DFT results

ordered In$_{0.5}$Al$_{0.5}$As$_{0.75}$P$_{0.25}$ (P1) was studied in r²SCAN+rVV10 (remark: doubtful: it includes the strain energy of another functional's geometry), where its total-energy difference E − E(ordered Fmm2) equals 0.705 meV/atom.

Within DFT-LDA, ordered Na$_2$MgSe$_{0.5}$S$_{1.5}$ (P1) (remark: doubtful: it includes the strain energy of another functional's geometry) is found to have a total-energy difference E − E(ordered Fmm2) of 0.311 meV/atom.

ordered Ta$_{0.25}$Nb$_{0.75}$N (P-6m2) was studied in MACE-MPA-0 (machine-learned potential), where its total-energy difference E − E(ordered Fmm2) equals 0.420 meV/atom.

Within GGA-PBE, Li3PS2Se2 (P-421m) (Cmm2 order with 29% unlike pairs) (remark: doubtful: the cells may differ in a second way, such as a distortion that only some of them made, so their differences needn't come from the stated change) is found to have a total-energy difference E − E(ordered Fmm2) of -21.26 meV/atom.

AgBr$_3$Cl$_3$Cs$_2$In (Cmmm) was studied in r2SCAN meta-GGA, where its total-energy difference E − E(ordered Fmm2) equals 47.52 meV/atom.

Within DFT-LDA, ordered GaTe$_{0.25}$Se$_{0.25}$S$_{0.5}$ (Ama2) (remark: doubtful: it includes the strain energy of another functional's geometry) is found to have a total-energy difference E − E(ordered Fmm2) of -8.554 meV/atom.

Al$_2$Ga$_2$N$_3$P (Amm2) (Ama2 ordered phase) was studied in GGA-PBE, where its total-energy difference E − E(ordered Fmm2) equals 76.79 meV/atom.